{"formula": "reaction Ru(Me-amd)* → Ru(CH3NC(CH2)NCH3)* + H* on Ru(10-11)", "case": "Me-amd: N,N'-dimethylacetamidinate", "xc": "r2SCAN+rVV10//rev-vdW-DF2", "remark": "the same calculation in rev-vdW-DF2 missed its lab check", "E_TS − E_IS, with the adsorbed reactant as initial state [eV]": 0.39}